Simulation summary

| crystal | symmetry | system | measured | theory | remark | result |
|---|---|---|---|---|---|---|
| Al2SSe2 | P-3m1 | - | - | rev-vdW-DF2 | - | theoretical lowest direct band-gap energy E_dir 1.274 eV |
| orthorhombic OsCl4 | Cmmm | ε_biax = -1% in the (001) plane | - | BEEF-vdW | - | net magnetization 0.00 μB per atom |
| triclinic CF5NS2 | P-1 | - | - | DFT-LDA | - | electron band mass 4.96 m_0 |
| Mg2C3 | Pnnm | at 3 GPa | - | DFT (r2SCAN) | - | median photon energy hν for optical transitions 5.166 eV |
| V8Zn | I4/mmm | +0.5% uniaxial strain along [100] | - | DFT (r2SCAN) | doubtful: the average over energy may be far from the value at the Fermi level itself, and can even change the other way | density of states within about 0.2 eV of the Fermi energy 1.168 states/eV per atom |
| orthorhombic La3NbO7 | Pnma | ε_biax = +1.2% in the (100) plane | - | DFT (r2SCAN) | - | εs 32.0 |
| Zr2RuGe2 | P4/mbm | -1% uniaxial strain along [110] | - | MACE-MPA-0 (machine-learned potential) | doubtful: it relaxed to a cell whose proportions differ from the given one's by over 8% | strain energy 1.038 meV per atom; stress along the uniaxial loading direction (positive for tension) -1.918 GPa |
| monoclinic RbNaZnO2 | C2/c | - | - | hybrid DFT (HSE06) | - | theoretical lowest direct band-gap energy E_dir 3.375 eV |
| ilmenite-type ZnTiO3 | R-3 | ε_biax = +1% in the (0001) plane | unstrained ZnTiO3 (R-3): band gap 3.1 eV | DFT (PBEsol) | - | theoretical bandgap 3.02 eV |
| orthorhombic Co3Fe | Pmmn | - | - | DFT (PBEsol) | - | ΔHf 0.05 eV atom⁻¹ |
| tetragonal MnIr5Al4 | P4/mmm | - | - | MACE-MPA-0 (machine-learned potential) | - | cell volume per atom 13.7 A^3/atom |
| monoclinic KBrI6 | C2/m | - | - | DFT (r2SCAN) | - | electron band mass 0.22 m_0 |
| MoCd6 | Fm-3m | - | - | SCAN+rVV10 | - | theoretical bandgap 0.00 eV |
| orthorhombic VRu | Imma | - | - | MS2 | - | density of states within about 0.2 eV of the Fermi energy 0.870 states/eV per atom; ⟨vF⟩ 3.788 10⁵ m/s |
| CoAg | P21/m | - | - | HISS | doubtful: it relaxed to a cell whose proportions differ from the given one's by over 8% | density of states within about 0.2 eV of the Fermi energy 0.273 states/eV per atom; spin polarization P close to the Fermi level -10.44 %; maximum site-projected spin moment 2.010 μ_B |
| tetragonal AgCuHgGeTe4 | I-4 | uniaxially strained by -0.8% along [110] | - | DFT (r2SCAN) | - | strain energy 0.281 meV per atom; stress along the uniaxial loading direction (positive for tension) -0.367 GPa |
| tetragonal Ni3AlS4 | I-42m | - | - | MACE-MPA-0 (machine-learned potential) | - | ΔHf -0.53 eV atom⁻¹ |
| tetragonal Cs2RhCl4IBr | I4mm | - | - | DFT (r2SCAN) | - | theoretical bandgap 0.00 eV |
| hexagonal CuAl3 | P63/mmc | - | - | DFT (r2SCAN) | - | density of states within about 0.2 eV of the Fermi energy 0.387 states/eV per atom |
| trigonal Be3Zn3Se4Te2 | P3m1 | - | - | SevenNet-0 (machine-learned potential) | - | compression modulus 62 GPa |
| TiNbGaC | P-6m2 | - | - | DFT (PBEsol) | - | elastic stiffness constant C33 287.5 GPa; elastic stiffness constant C44 131.6 GPa; ν (Hill average) 0.232; aggregate compressional wave velocity VP 6.959 km s⁻¹; transverse elastic wave velocity in the polycrystal 4.112 km s⁻¹; θD from the mean sound velocity 567.2 K |
| rhombohedral COS | R3m | at 2 GPa | - | DFT-LDA | - | theoretical lowest direct band-gap energy E_dir 4.087 eV |
| ZrNb2C2 | Immm | - | - | DFT (r2SCAN) | - | ΔHf -0.79 eV atom⁻¹ |
| hexagonal La2AuCdSi2 | P-6m2 | - | - | SevenNet-0 (machine-learned potential) | - | minimum optical phonon frequency ω_min at the Γ point (imaginary modes negative) 55.68 cm-1 |